## 4H-BaRuO3 (space group P63/mmc)
r2SCAN results
bulk modulus: 110 GPa

## HfTe (space group P-6m2)
r2SCAN results
bulk modulus: 108 GPa

## ordered K0.5Na0.5Cu3S2 (space group R-3m)
r2SCAN results
bulk modulus: 22 GPa

## LiCaMgSbTe (space group P3m1)
r2SCAN results
bulk modulus: 39 GPa

## RhPt (space group P2/m)
PBEsol results
bulk modulus: 290 GPa

## V2O3 (divanadium trioxide) (space group Ibca)
r2SCAN+U results
bulk modulus: 213 GPa
expt.: V2O3 (α-Al2O3 type (trigonal), R-3c): bulk modulus 167.82 GPa (single crystal, 298 K, isothermal, Hill average, ultrasonic pulse)

## AlMoP (space group P4/nmm)
r2SCAN results
bulk modulus: 184 GPa

## Ru2Tc2Nb3ScH (space group P4/mmm)
r2SCAN results
bulk modulus: 226 GPa

## Ni3B (trinickel boride) (space group R-3c)
PBEsol results
bulk modulus: 218 GPa

## GaTa3C (space group Cmcm)
r2SCAN results
bulk modulus: 234 GPa

## CuCs3O3 (space group P21/c)
r2SCAN+U results
bulk modulus: 29 GPa

## Ni15Ge2O19 (space group P-31m)
r2SCAN+U results
bulk modulus: 150 GPa

## Sc2TeS2 (space group Immm)
r2SCAN+rVV10 results
bulk modulus: 57 GPa

## double perovskite OsFeCa2O6
r2SCAN+U results
bulk modulus: 180 GPa

## Ti3V2O6 (space group C2/m)
r2SCAN results
bulk modulus: 179 GPa

## TaNaO2 (space group P-6m2)
r2SCAN results
bulk modulus: 170 GPa

## LiVO3 (lithium metavanadate) (space group R-3)
r2SCAN+rVV10 results
bulk modulus: 106 GPa

## FeRu5B12 (space group Pmm2)
r2SCAN results
bulk modulus: 274 GPa

## SnPd4ScYGe (space group P4/mmm)
r2SCAN results
bulk modulus: 127 GPa

## SnMgSbAs (space group I212121)
r2SCAN results
bulk modulus: 46 GPa

## AuMg2Ag3Ge2Te8 (space group P-4)
r2SCAN+rVV10 results
bulk modulus: 46 GPa

## Ti5Cr4GeO18 (space group P1)
r2SCAN+U results
bulk modulus: 209 GPa

## Sn2Bi4Pb5Te11Se2 (space group P-1)
r2SCAN results
bulk modulus: 27 GPa

## DyCu2Ga3 (space group P6/mmm)
r2SCAN results
bulk modulus: 106 GPa